First-principles data

Co3Pt2Al3 (R-3m)
functional: EAM (force field)
shear modulus (Hill average): 22.26 GPa
Young's modulus (Hill average): 63.36 GPa
elastic constant C11: 220.2 GPa
elastic constant C12: 127.6 GPa
elastic constant C13: 94.68 GPa
elastic constant C33: 176.5 GPa

TaGeW₂Si₂ (Amm2, #38), at 20 GPa
functional: HSEsol
density of states within about 0.2 eV of the Fermi level: 0.420 states/eV per atom

Hf3Mn2Pd (P4/mmm)
functional: MACE-MPA-0 (machine-learned potential)
formation energy: -0.39 eV/atom

In₂AlP₂As (P3m1, #156), (0001) biaxial strain, ε = -1.6%
functional: r²SCAN
hole mass (harmonic mean over directions): 0.221 m_e
energy relative to the unstrained cell: 6.177 meV/atom
mean in-plane stress, positive in tension: -2.533 GPa

RbTlIn2Cl4 (P2/m)
functional: GGA-PBEsol
volume: 32.1 Å³/atom

BaCaPH (P6₃mc, #186)
functional: MACE-MPA-0 (machine-learned potential)
remark: without LO-TO splitting
highest zone-center phonon frequency: 880 cm-1

Co₅Si₃ (cobalt silicide) (Cmmm, #65)
functional: r2SCAN-L
remark: doubtful: it includes the strain energy of another functional's geometry
formation energy: -0.36 eV/atom

Mo2GaC (C2/m)
functional: HSE
remark: doubtful: differences from other cells or methods may come from unequal k-meshes, smearings or other settings
density of states within about 0.2 eV of the Fermi level: 0.344 states/eV per atom

TiPt₂S₂Se₄ (Cm, #8), applied [100]–[010] shear of +1.5%
functional: rev-vdW-DF2
calculated smallest direct gap: 0.383 eV

CoWF₆ (cobalt tungsten fluoride) (R3̄, #148), using the CoCrF₆ cell parameters
functional: r²SCAN
net magnetic moment: 0.12 μB/atom

CrBiO₃ (chromium bismuth oxide) (Pm3̄m, #221)
functional: LAK
net magnetic moment: 0.00 μB/atom
experiment: CrBiO3 (C2/c): saturation moment per atom = 0.01 μB (in a saturating field, approximate weak net moment of antiferromagnet, below 120 K)

TlCu₃Se₂ (thallium copper selenide) (C2/m, #12)
functional: HSE
volume: 20.3 Å³/atom

Mg₂ZnSe₂Te (Cmc2₁, #36)
functional: r²SCAN
volume: 27.2 Å³/atom

Ti₃C₂ (titanium carbide) (P3̄m1, #164)
functional: r2SCAN+SOC
formation energy: -0.90 eV/atom

ordered ZnSn₀.₅Si₀.₅As₂ (I4̄, #82)
functional: GGA-PBEsol
hole mass (harmonic mean over directions): 0.084 m_e

Nb-Ta-Pt-Al compound NbTa₄PtAl₂ (Pm, #6)
functional: GGA-PBEsol
calculated band gap: 0.00 eV